First-principles data

RPBE run on CoZrAs (Pnma), (0 1 0) facet finished: ΔE_ads(CO) at the RPBE level = -2.17 eV
RPBE run on Al3GaSb4 (P-43m), (1 0 0) facet finished: ΔE_ads(CO) at the RPBE level = -0.10 eV